Simulation summary

compound, case, functional, remark, "log10 of the backward rate constant in s⁻¹ (300 °C, per site at unit coverages)", log10 of the reaction probability per collision from the gas (300 °C)
the reaction chd* → cyclo[CH2CHCHCHCHCH]* + H* on Ru(10-11), "chd: 1,3-cyclohexadiene", harmonic transition-state theory on optB88-vdW//rev-vdW-DF2, the same calculation in rev-vdW-DF2 missed its lab check on barriers, 5.7, 0.0